Calculated properties

crystal & space group & system & functional & density of states within about 0.4 eV of the Fermi level [states/eV per atom] \\
\hline
TiMo5PtAl & #25 & neutral Al-on-Ti antisite (AlTi), 32-atom cell & PBEsol & 0.870 \\